First-principles data

Formula & Symmetry & System & Functional & Surface energy per unit area [J/m2] \\
\hline
Ti5MnRh4 & P4/mmm & (110) surface, 4.2 Å film & r²SCAN & 2.16 \\
Pd2Sc2Ge(110) slab & C2/c & d_slab = 9.5 Å & PET-OMat-S (machine-learned potential) & 1.32 \\
Al6CuLa2Si4(10-11) slab & R-3m & d_slab = 7.2 Å & GGA-PBEsol & 1.25 \\
Nb3Ti3Zr(110) slab & P2_1/m & d_slab = 7.7 Å & MACE-MPA-0 (machine-learned potential) & 1.84 \\